Task: estimate the r2SCAN+rVV10 result for a single Ti adatom on Al(111) under 3% of biaxial tension.
Answer: nearest-neighbor Al distance at the saddle point of the minimum-barrier hop 2.61 Å, adatom z coordinate at the saddle point of the easiest hop, with the clean surface's topmost atom at z = 0 2.01 Å, q_Bader(TS), lowest-barrier hop 0.39 e and size of the adatom's Hirshfeld spin moment at the activated state of the easiest hop 2.05 μB